DFT results

ScAgSSe in No. 166 / r²SCAN / mass density: 5.193 g cm⁻³ / mean nearest-neighbor separation: 2.648 Å / a: 4.220 Å / c-axis length: 32.83 Å / Sc-site bond length averaged over the 7 nearest neighbours: 2.755 Å
KRb2Cu3As2 in No. 166 / N12 / hole conductivity effective mass (directional harmonic mean): 1.059 m_0
Cs2KAc3Te6 in No. 12 / WC (remark: doubtful: it includes the strain energy of another functional's geometry) / mixing enthalpy with respect to R-3m CsAcTe2 and R-3m KAcTe2: 8.225 meV per atom
InAl2NAs2 in No. 119, under biaxial strain of +2% in the (001) plane / PBEsol (remark: without LO-TO splitting) / highest phonon wavenumber at q = 0 (without LO–TO splitting): 414 cm-1
ScRhPtIn in No. 119 / PBEsol / min. optical phonon freq. at Γ (imag. as negative): 115.9 cm-1 / 300 K lattice-scattering resistivity in the basal plane: 31.56 uOhm cm / phonon-induced electrical resistivity in the c direction at 300 K: 3.339 uOhm cm / electron-phonon coupling parameter: 0.166 / electron mean free path λ (300 K): 18.31 nm
CuZnHgBS4 in No. 82 / r²SCAN / average electron effective mass: 0.20 m_0
Y4HfZrN6 in No. 12, under biaxial strain of -2.4% in the (001) plane / PET-MAD-S 1.6 (machine-learned potential) (remark: without LO-TO splitting) / highest phonon wavenumber at q = 0 (without LO–TO splitting): 573 cm-1
Ir3In2Al in P4/mmm / r²SCAN / min. optical phonon freq. at Γ (imag. as negative): 62.89 cm-1
IrRhAl4 in No. 12 / MS0 / ΔHf: -0.8 eV atom⁻¹
CdGeTeO6 in No. 149 / HSE06 (remark: without LO-TO splitting) / highest phonon wavenumber at q = 0 (without LO–TO splitting): 738 cm-1
TiGe3C4 in No. 156 / PET-MAD-S 1.6 (machine-learned potential) / mean atomic volume: 12 Å^3/atom
Al3P2Sb in No. 8, constrained to the Ga3P2Sb lattice / PBEsol / calculated energy gap: 0.4 eV
Ta2WO8 in No. 8 / MACE-MPA-0 (machine-learned potential) (remark: doubtful) / mean atomic volume: 14 Å^3/atom
Rh4TiAl5 in No. 123 / r²SCAN / 300 K lattice-scattering resistivity in the basal plane: 15.49 uOhm cm / phonon-induced electrical resistivity in the c direction at 300 K: 17.52 uOhm cm / electron-phonon coupling parameter: 0.197 / electron mean free path λ (300 K): 17.86 nm
YPd2Al3 in P6/mmm, +1.5% biaxial strain in the (10-10) plane / HISS / calculated energy gap: 0.0 eV
CrCdInF6 in No. 149 / PBEsol / min. optical phonon freq. at Γ (imag. as negative): 54.03 cm-1